Computed values

[PBEsol] Mg3Ag (Pm-3m): bulk modulus = 52 GPa
[r2SCAN] GaB4N5 (P3): bulk modulus = 311 GPa
[r2SCAN] Ta5Ti3Ca6N14 (R-3m): bulk modulus = 220 GPa
[r2SCAN] Tc3O8 (Cmmm): bulk modulus = 230 GPa
[r2SCAN+U] SrPb3Cu8O8 (P-1): bulk modulus = 57 GPa
[r2SCAN] CrCoMgS4 (Imma): bulk modulus = 95 GPa
[r2SCAN+U] V6TiO8 (I-42m): bulk modulus = 150 GPa
[r2SCAN+rVV10] α-selenium(IV) oxide: bulk modulus = 31 GPa